[r²SCAN + SOC] Ag2HgSiTeS3 (Cm), holes (remark: The undoped crystal's own electrons and holes change the coefficient by 10 μV/K or more up to 10¹⁸ per cm³ at 600 K and up to 10¹⁹ at 900 K, and the second set's often at heavier doping and lower temperature too. Those values, of which some even have their sign reversed, hang on the gap, and on giving electrons and holes the same relaxation time. r2SCAN usually makes a gap too narrow. HSE06 gives these bands a gap of 1.09 eV): maximum power factor per unit relaxation time (PF/τ) at room temperature = 10 ×10¹⁰ W/(m K² s), maximum power factor per unit relaxation time (PF/τ) at 600 K = 26 ×10¹⁰ W/(m K² s), maximum power factor per unit relaxation time (PF/τ) at 900 K = 37 ×10¹⁰ W/(m K² s)